Computed values

Pt2ZnGe2 in P-3m1 by PET-OMAD-S (machine-learned potential) → incompressibility 133 GPa
CuPd$_5$ReTi in No. 71 by GGA-PBEsol → computed band gap 0.00 eV
(1 0 0)-oriented BaGa$_2$Si$_2$ surface in No. 63, 6.4 Å thick film by HSE → computed band gap 0.00 eV
(1 0 0)-oriented Al$_2$OY$_4$ surface in No. 139, 11.4 Å thick film by r2SCAN+rVV10 → work function Φ 3.14 eV
CoNi$_9$Pt$_2$ in No. 164 by MACE-MPA-0 (machine-learned potential) → atomic volume 11.8 Å³ per atom
In$_6$Ni in No. 123 by GGA-PBEsol → atomic volume 22.8 Å³ per atom
H$_8$Np$_3$Y in No. 221 by LDA → net magnetic moment μ 0.96 μB per atom
(1 0 1)-oriented NiPtTa$_4$ surface in No. 124, 3.9 Å thick film by HSE → computed band gap 0.00 eV